| crystal | space group | functional | result |
|---|---|---|---|
| HgAsP | P4322 | r²SCAN+rVV10 | average volume per atom 23.3 Å3/atom |
| WMg$_4$O$_5$ | R-3m | r²SCAN+U | calculated density 6.35 g/cm^3; formation energy ΔE$_{cp}$ relative to the most competing phases 283 meV per atom; density of states at the Fermi energy 0.06 per eV per atom |